First-principles data

| Crystal | Case | Functional | Remark | Result |
|---|---|---|---|---|
| orthorhombic perovskite AlScO3 | Eu atom occupying a Sc lattice site | r2SCAN with HSE06 band edges | - | transition level above valence band (+1/0) 0.79 eV; transition level below conduction band (+1/0) 5.78 eV; transition level above valence band (0/-1) 4.23 eV; transition level below conduction band (0/-1) 2.34 eV |
| stibnite-type Bi2S3 | Bi on the S site, Wyckoff site 4c, atomic coordinates 0.21, 0.25, 0.31 | r2SCAN+rVV10 with HSE06 band edges | further charges may be stable | transition level above valence band (+3/+1) 1.09 eV; transition level below conduction band (+3/+1) 0.90 eV; transition level above valence band (+1/-1) 1.31 eV; transition level below conduction band (+1/-1) 0.68 eV |